DFT results

## Li-Ti co-doped h-BN-like AlN (4.17% Li, 8.33% Ti of cation sites), constrained to be planar, relaxed lattice parameters and positions (zero stress), one Al42Ti4Li2N48 SQS, no configurational averaging
r2SCAN+rVV10 results
effective coordination number of Al: 4.7
mean bond length of Al: 1.947 Å
effective coordination number of Ti: 4.7
mean bond length of Ti: 1.969 Å
effective coordination number of Li: 4.8
mean bond length of Li: 2.065 Å

## low-density a-InGaZnO4 model with ρ = 4.75 g·cm⁻³, Zn atom (bonded to 4 O; 3.60 Å from the defect) at an O vacancy holding one H (charge +1; as H on metal; the missing O was bonded to 1 In, 1 Ga and 1 Zn; nearest metals In at 2.0 Å, Zn at 2.0 Å, Ga at 3.4 Å, In at 3.6 Å and Zn at 4.1 Å)
LAK on r2SCAN geometries results
remark: such values missed their lab check; a learned potential made the glass
quadrupole coupling C_Q of ⁶⁷Zn: 17.9 MHz

## amorphous InGaZnO_x (In/Ga/Zn molar ratio 1/3/2), O atom (bonded to 1 Ga and 3 Zn; 3.17 Å from the defect) at interstitial H (charge -1; as a hydroxyl; nearest metals Ga at 2.3 Å, Zn at 2.5 Å, Ga at 2.8 Å, Zn at 2.8 Å and Ga at 2.9 Å)
HSE06 on r2SCAN geometries results
remark: such values missed their lab check; a learned potential made the glass; metals trap two of the electrons, and in HSE06 such forms are almost never as stable as charge +1
quadrupole coupling C_Q of ¹⁷O: 2.36 MHz

## vacancy-compensated Fe-doped ZrO2 in the antipolar Pbca structure, 18.8% Fe on cation sites, 4.69% V_O on O sites, relaxed lattice parameters and positions (zero stress), one Zr26Fe6O61 SQS, no configurational averaging
PBEsol results
remark: not checked against measurements
shortest edge of the pseudocubic cell: 5.004 Å
middle edge of the pseudocubic cell: 5.058 Å
longest edge of the pseudocubic cell: 5.207 Å

## amorphous InGaZnO_x (In/Ga/Zn molar ratio 1/4/1), Ga atom (bonded to 4 O; 3.60 Å from the defect) at an O vacancy (charge 0; the missing O was bonded to 3 Ga; nearest metals Ga at 1.4 Å, Ga at 1.6 Å, Ga at 2.1 Å, Ga at 2.8 Å and Ga at 3.4 Å)
r2SCAN results
remark: not checked against measurements; a learned potential made the glass; with the core hole its sign may differ
initial-state Ga 1s binding-energy shift (relative to its element's mean in the defect-free film): 0.47 eV
initial-state Ga 1s binding-energy shift (relative to the same atom without the defect): -0.04 eV

## amorphous form of In2O3, In atom (bonded to 5 O; 3.22 Å from the defect) at interstitial H (charge -1; as a hydroxyl; nearest metals In at 2.6 Å, In at 2.6 Å, In at 2.8 Å, In at 2.9 Å and In at 3.0 Å)
r2SCAN results
remark: not checked against measurements; a learned potential made the glass; it may ionize in a larger cell; metals trap two of the electrons, and in HSE06 such forms are almost never as stable as charge +1; includes a lasting rearrangement of the glass; without the cell's charged background, about 0.2 eV higher per unit of positive charge; with the core hole its sign may differ
initial-state In 1s binding-energy shift (relative to its element's mean in the defect-free film): 0.01 eV
initial-state In 1s binding-energy shift (relative to the same atom without the defect): 0.11 eV

## the gas-phase dissociative electron attachment e⁻ + Mo(tBu)F5 → MoF5 + tBu⁻
B2GP-PLYP-D3(BJ)//ωB97X-D3(BJ) results
remark: not checked against measurements
thermochemical threshold energy at 0 K: 1.22 eV

## gaseous SiHCl2
ωB97M-V//ωB97X-D3(BJ) results
ground-state spin multiplicity: 2

## OH-covered SiO2 (0001) surface (α-quartz model) with 9.7 silanediol-type hydroxyls per nm², counted as OH, etch step (*O)SiF3 + HF(g) → *OH + SiF4(g) (HF breaking the last Si-O back bond; once the site has reacted with 1 HF), 1.44 nm² supercell
ωB97M-V//r2SCAN+rVV10 with a CCSD(T) cluster correction results
remark: not checked against measurements
adsorption energy before reaction (negative if bound): -0.44 eV
reaction energy (from the separated reactants to the separated products): -0.23 eV
reaction energy (from the separated reactants to the adsorbed products, before desorption): -0.54 eV
desorption energy of the gaseous product: 0.32 eV

## W (Im-3m), freestanding (110) thin film (t = 0.67 nm), slab of 3 atomic layers, ordered F adlayer (7 atoms/nm²) on the top surface
PBEsol on rescaled r2SCAN geometries results
remark: not checked against measurements
adsorption energy per F atom (against ½ F2, negative if bound, without zero-point energy): -3.92 eV

## loss of H⁺ from the neutral complex [Si(C4H5O6)(OH)3] to give [Si(C4H4O6)(OH)3]⁻ in water, ligand, in any protonation state: L-tartrate
PBE0-D3(BJ)/SMD//B3LYP-D4 with 12 explicit outer waters results
remark: the same calculation in ωB97M-V/SMD missed its lab check; the method's mean absolute error on like measurements is 2.2 log units
pKa at 25 °C: 3.8

## LaNiSn (Pnma), r2SCAN-relaxed structure, b < c < a
LAK + Boltzmann transport with a constant mean free path results
remark: the same calculation in r2SCAN missed its lab check
apparent carrier density from the size of the mean Hall coefficient at 295 K: 1.98 ×10²² cm⁻³
Hall mobility at 295 K per nm of mean free path: 1.34 cm²/(V s)

## 2H-AlN, substitutional Zn impurity at the Al site (Zn_Al), charge -1, atom: Al with 4 N at 1.84 to 1.91 Å, 3.1 Å from the defect
r2SCAN ΔSCF results
remark: such values missed their lab check, which had only other elements
core-level Al 2p binding-energy shift (relative to the perfect crystal): -0.64 eV
initial-state part of the Al 2p shift (relative to the perfect crystal): -0.63 eV
final-state (screening) part of the Al 2p shift (relative to the perfect crystal): -0.01 eV

## diamond cubic Si (Fd-3m), interstitial Sc, charge +1, spin 1, about C3v symmetry, nucleus: Si with 4 Si at 2.35 to 2.36 Å, 4.53 Å from the atom with the most spin, mean of 6 alike
r2SCAN on HSE06 geometries results
remark: the ground state is unsure; the isotropic part lacks core polarization
isotropic ²⁹Si hyperfine coupling a: -12.3 MHz
axial ²⁹Si hyperfine coupling b (A∥ = a + 2b): -0.11 MHz

## gas-phase electron-impact dissociative ionization Mo(C4H6)(CO) + e⁻ → CO⁺ + Mo(C4H6) + 2e⁻, ligand: butadiene
r2SCAN-D4//ωB97X-D3(BJ) results
remark: not checked against measurements; a ground state's spin is unsure
thermochemical threshold energy at 0 K: 16.22 eV

## BaPdAs (P-6m2)
r2SCAN results
remark: without dispersion, so weakly bound layers or chains may lie too far apart
lattice constant a: 4.357 Å
lattice constant c: 4.782 Å

## Al(111) with 3.6×10¹⁴ cm⁻² F adsorbed on the terrace, etch step *AlF2 + *F → AlF3(g) (the Al is an adatom, and takes F from the terrace), 1.10 nm² supercell
r2SCAN+rVV10 results
zero-point correction to the activation barrier: -0.02 eV
zero-point correction to the reaction energy (to the separated products): 0.00 eV

## gas-phase reaction WOI → WO + I
rev-vdW-DF2//PBE0-D3(BJ) results
remark: not checked against measurements; spin-orbit coupling is treated only roughly; a ground state's spin is unsure
reaction enthalpy at 298 K: 298.6 kJ/mol

## Si at the Mo(110)/TiN(111) coincidence interface with N-terminated TiN, area per solute 0.98 nm², supercell with 14:13 surface cells, rotation angle 0.8°, in-plane strains in TiN of 0.2% and -2.7%
RPBE results
remark: the same calculation in r2SCAN missed its lab check; an idealized interface, with no sites tried inside the TiN; the fracture surfaces are metastable
Rice-Wang change in the work of separation per solute atom (negative if embrittling) (solute on the TiN fracture surface): -1.24 eV

## gaseous GeH2(SMe), name: dihydrido(methanethiolato)germanium
ωB97M-V//ωB97X-D3(BJ) results
remark: not checked against measurements
adiabatic ionization energy: 7.00 eV

## gaseous SiMe3(NCO), name: (isocyanato)trimethylsilane
ωB97M-V//ωB97X-D3(BJ) results
remark: not checked against measurements; the ion is at best metastable
anion vertical detachment energy: 1.18 eV

## bare Cu(111), pentakis(dimethylamido)tantalum adsorbed on a full inhibitor layer of butanethiol (bound by BuSH → C4H9S* + ½ H2; 6.1 per nm²), 1.48 nm² cell, gas at 10 Pa
transition-state theory on rev-vdW-DF2//r2SCAN+rVV10 results
remark: not checked against measurements; with estimated vibrations
log10 of the equilibrium fractional coverage by the intact molecule, ignoring reactions (250 °C): -12.2

## gas-phase ion-pair formation e⁻ + SiH2(OEt)2 → SiH2(OEt)⁻ + OEt⁺ (rearranged) + e⁻
r2SCAN-D4//ωB97X-D3(BJ) results
remark: not checked against measurements
thermochemical threshold energy at 0 K: 9.93 eV

## cyclo[CH(SiH3)CHCHCHCH](ads) on NiSi(111), Ni/Si-terminated
rev-vdW-DF2 results
shortest bond from adsorbate C to surface Si: 1.90 Å
shortest bond from adsorbate C to surface Ni: 2.13 Å
Si-H bond length within the adsorbate: 1.49 Å
Si-C bond length within the adsorbate: 1.91 Å
longest C-C bond length within the adsorbate: 1.55 Å